Simulation summary

MgZrNi2 (space group P4/mmm) by SevenNet-l3i5 (machine-learned potential) => C44 44.38 GPa, Hill-averaged Poisson ratio 0.328, polycrystalline longitudinal sound velocity 4.808 km s⁻¹, polycrystalline transverse sound velocity 2.435 km s⁻¹, Debye temperature derived from elastic moduli 322.9 K
Sr2BiH2 (space group I4/mmm) by SevenNet-0 (machine-learned potential) (remark: doubtful: it relaxed to a cell whose proportions differ from the given one's by over 8%) => C44 19.60 GPa, Hill-averaged Poisson ratio 0.274, polycrystalline longitudinal sound velocity 3.245 km s⁻¹, polycrystalline transverse sound velocity 1.812 km s⁻¹, Debye temperature derived from elastic moduli 207.8 K
Nb4TiMo (space group P-3m1) by MACE-MPA-0 (machine-learned potential) => C44 41.05 GPa, Hill-averaged Poisson ratio 0.434, polycrystalline longitudinal sound velocity 4.968 km s⁻¹, polycrystalline transverse sound velocity 1.694 km s⁻¹, Debye temperature derived from elastic moduli 220.8 K
MoRh3Al2 (space group P4/mmm) by PET-OMat-S (machine-learned potential) => C44 144.0 GPa, Hill-averaged Poisson ratio 0.263, polycrystalline longitudinal sound velocity 6.409 km s⁻¹, polycrystalline transverse sound velocity 3.636 km s⁻¹, Debye temperature derived from elastic moduli 500.7 K
Ti6VMoC4 (space group R3m) by SevenNet-l3i5 (machine-learned potential) => C44 63.66 GPa, Hill-averaged Poisson ratio 0.325, polycrystalline longitudinal sound velocity 7.212 km s⁻¹, polycrystalline transverse sound velocity 3.674 km s⁻¹, Debye temperature derived from elastic moduli 524.1 K
SnZrCl6 (space group R-3) by PET-OMAD-S (machine-learned potential) => C44 15.04 GPa, Hill-averaged Poisson ratio 0.212, polycrystalline longitudinal sound velocity 2.934 km s⁻¹, polycrystalline transverse sound velocity 1.774 km s⁻¹, Debye temperature derived from elastic moduli 193.9 K
AgCuAl2S4 (space group I-42m) by PET-OMat-S+D3(BJ) (machine-learned potential) => C44 29.97 GPa, Hill-averaged Poisson ratio 0.367, polycrystalline longitudinal sound velocity 5.510 km s⁻¹, polycrystalline transverse sound velocity 2.529 km s⁻¹, Debye temperature derived from elastic moduli 316.1 K
ordered W0.5Mo0.5Ru (space group P4/mmm) by PET-OMAD-S (machine-learned potential) => C44 133.0 GPa, Hill-averaged Poisson ratio 0.343, polycrystalline longitudinal sound velocity 5.654 km s⁻¹, polycrystalline transverse sound velocity 2.766 km s⁻¹, Debye temperature derived from elastic moduli 379.8 K
Al4NP2As (space group R3m) by PET-OMat-S (machine-learned potential) => C44 37.25 GPa, Hill-averaged Poisson ratio 0.309, estimated Vickers hardness (empirical correlation) 5.729 GPa, polycrystalline longitudinal sound velocity 6.921 km s⁻¹, polycrystalline transverse sound velocity 3.637 km s⁻¹, Debye temperature derived from elastic moduli 456.0 K
Si13C (space group I-4m2) by PET-OMat-S (machine-learned potential) => C44 77.50 GPa, Hill-averaged Poisson ratio 0.225, estimated Vickers hardness (empirical correlation) 9.622 GPa, polycrystalline longitudinal sound velocity 8.679 km s⁻¹, polycrystalline transverse sound velocity 5.170 km s⁻¹, Debye temperature derived from elastic moduli 641.2 K
Ba4CaBi2O2 (space group P4/mmm) by MACE-MPA-0 (machine-learned potential) => C44 15.94 GPa, largest normal-mode wavenumber at the simulation cell's Brillouin-zone center 372.2 cm⁻¹, mixing energy relative to Ba5Bi2O2 and Ca5Bi2O2 in the P4/mmm structure -19.55 meV per atom, Hill-averaged Poisson ratio 0.297, polycrystalline longitudinal sound velocity 3.216 km s⁻¹, polycrystalline transverse sound velocity 1.729 km s⁻¹
IrRh2Pt (space group I4/mmm) by MACE-MPA-0 (machine-learned potential) => C44 180.8 GPa, Hill-averaged Poisson ratio 0.292, polycrystalline longitudinal sound velocity 5.478 km s⁻¹, polycrystalline transverse sound velocity 2.967 km s⁻¹, Debye temperature derived from elastic moduli 404.6 K
ordered In0.2Ga0.4Al0.4P (space group I-4m2) by PET-OMAD-S (machine-learned potential) => C44 50.95 GPa, Hill-averaged Poisson ratio 0.281, estimated Vickers hardness (empirical correlation) 5.939 GPa, polycrystalline longitudinal sound velocity 5.975 km s⁻¹, polycrystalline transverse sound velocity 3.297 km s⁻¹, Debye temperature derived from elastic moduli 394.9 K
LiSr2NSe (space group P4/mmm) by SevenNet-l3i5 (machine-learned potential) => C44 25.02 GPa, Hill-averaged Poisson ratio 0.242, polycrystalline longitudinal sound velocity 4.536 km s⁻¹, polycrystalline transverse sound velocity 2.646 km s⁻¹, Debye temperature derived from elastic moduli 310.2 K
Ga3Al4N7 (space group R3m) by PET-MAD-S 1.6+D3(BJ) (machine-learned potential) => C44 106.5 GPa, Hill-averaged Poisson ratio 0.241, estimated Vickers hardness (empirical correlation) 18.59 GPa, polycrystalline longitudinal sound velocity 8.877 km s⁻¹, polycrystalline transverse sound velocity 5.183 km s⁻¹, Debye temperature derived from elastic moduli 775.6 K
LuZn (space group Pm-3m), constrained to the ScZn lattice by DFT-PBEsol => C44 77.84 GPa, Hill-averaged Poisson ratio 0.314, polycrystalline longitudinal sound velocity 4.065 km s⁻¹, polycrystalline transverse sound velocity 2.117 km s⁻¹, Debye temperature derived from elastic moduli 269.0 K
PdGeTe (space group F-43m) by DFT-PBEsol => C44 20.01 GPa, direction-averaged Drude plasma frequency 2.610 eV, product of resistivity and electron mean free path, averaged over directions 45.76 10⁻¹⁶ Ω m², Hill-averaged Poisson ratio 0.388, polycrystalline longitudinal sound velocity 4.024 km s⁻¹, polycrystalline transverse sound velocity 1.723 km s⁻¹
ordered Sn0.2Ge0.1Si0.7 (space group R3m) by DFT-PBEsol => C44 42.28 GPa, Hill-averaged Poisson ratio 0.250, estimated Vickers hardness (empirical correlation) 6.722 GPa, polycrystalline longitudinal sound velocity 6.032 km s⁻¹, polycrystalline transverse sound velocity 3.482 km s⁻¹, Debye temperature derived from elastic moduli 405.2 K
GaAl3AsBi3 (space group P3m1) by MACE-MPA-0 (machine-learned potential) => C44 16.83 GPa, Hill-averaged Poisson ratio 0.334, polycrystalline longitudinal sound velocity 3.505 km s⁻¹, polycrystalline transverse sound velocity 1.751 km s⁻¹, Debye temperature derived from elastic moduli 185.9 K
TaRuBi (space group F-43m) by DFT-PBEsol => C44 51.59 GPa, Hill-averaged Poisson ratio 0.352, polycrystalline longitudinal sound velocity 4.311 km s⁻¹, polycrystalline transverse sound velocity 2.060 km s⁻¹, Debye temperature derived from elastic moduli 253.3 K
VNbMo4 (space group P-3m1) by PET-OMat-S (machine-learned potential) => C44 97.61 GPa, Hill-averaged Poisson ratio 0.341, polycrystalline longitudinal sound velocity 6.017 km s⁻¹, polycrystalline transverse sound velocity 2.957 km s⁻¹, Debye temperature derived from elastic moduli 394.3 K
SrTiPt2Al (space group I-4m2) by PET-MAD-S 1.6 (machine-learned potential) => C44 43.73 GPa, Hill-averaged Poisson ratio 0.331, polycrystalline longitudinal sound velocity 4.030 km s⁻¹, polycrystalline transverse sound velocity 2.024 km s⁻¹, Debye temperature derived from elastic moduli 247.5 K
Ca8AgAu3 (space group P422) by PET-MAD-S 1.6 (machine-learned potential) => C44 11.57 GPa, Hill-averaged Poisson ratio 0.309, polycrystalline longitudinal sound velocity 3.408 km s⁻¹, polycrystalline transverse sound velocity 1.792 km s⁻¹, Debye temperature derived from elastic moduli 192.5 K
LaPt2Al3 (space group P6/mmm) by PET-OMAD-S (machine-learned potential) => C44 53.50 GPa, Hill-averaged Poisson ratio 0.299, polycrystalline longitudinal sound velocity 4.519 km s⁻¹, polycrystalline transverse sound velocity 2.421 km s⁻¹, Debye temperature derived from elastic moduli 305.5 K
RhPdNi2Ge2 (space group P4mm) by MACE-MPA-0 (machine-learned potential) => C44 46.15 GPa, Hill-averaged Poisson ratio 0.373, polycrystalline longitudinal sound velocity 4.854 km s⁻¹, polycrystalline transverse sound velocity 2.187 km s⁻¹, Debye temperature derived from elastic moduli 307.6 K
NaCuInGaTe4 (space group I-4) by PET-OMAD-S (machine-learned potential) => C44 7.66 GPa, Hill-averaged Poisson ratio 0.397, polycrystalline longitudinal sound velocity 3.023 km s⁻¹, polycrystalline transverse sound velocity 1.249 km s⁻¹, Debye temperature derived from elastic moduli 133.1 K
LiCuS (space group F-43m) by DFT-PBEsol => C44 51.49 GPa, Hill-averaged Poisson ratio 0.256, polycrystalline longitudinal sound velocity 5.775 km s⁻¹, polycrystalline transverse sound velocity 3.309 km s⁻¹, Debye temperature derived from elastic moduli 456.9 K
AuPd2Sn2Sb (space group R-3m) by PET-OMAD-S (machine-learned potential) => C44 9.46 GPa, Hill-averaged Poisson ratio 0.459, polycrystalline longitudinal sound velocity 3.150 km s⁻¹, polycrystalline transverse sound velocity 0.868 km s⁻¹, Debye temperature derived from elastic moduli 106.3 K
LaZr2Ir2 (space group I4/mmm) by PET-MAD-S 1.6 (machine-learned potential) => C44 4.35 GPa, Hill-averaged Poisson ratio 0.422, polycrystalline longitudinal sound velocity 3.687 km s⁻¹, polycrystalline transverse sound velocity 1.356 km s⁻¹, Debye temperature derived from elastic moduli 161.7 K
Mg3ZnSi2O8 (space group P-3m1) by PET-OMat-S+D3(BJ) (machine-learned potential) => C44 73.16 GPa, Hill-averaged Poisson ratio 0.315, polycrystalline longitudinal sound velocity 7.371 km s⁻¹, polycrystalline transverse sound velocity 3.833 km s⁻¹, Debye temperature derived from elastic moduli 582.6 K
LaCo2Ga2B (space group P4/mmm) by PET-OMat-S (machine-learned potential) => C44 74.85 GPa, Hill-averaged Poisson ratio 0.266, polycrystalline longitudinal sound velocity 5.090 km s⁻¹, polycrystalline transverse sound velocity 2.875 km s⁻¹, Debye temperature derived from elastic moduli 383.5 K
LaYAl2 (space group P4/mmm) by PET-OMat-S (machine-learned potential) => C44 55.00 GPa, Hill-averaged Poisson ratio 0.268